DFT results

Sr3LaZnRuO8 (Amm2) was studied in HSE06, where its computed band gap E_g equals 2.54 eV. Within HSE06 with spin-orbit coupling, tetradymite (Bi14Te13S8) is found to have a computed band gap E_g of 0.06 eV.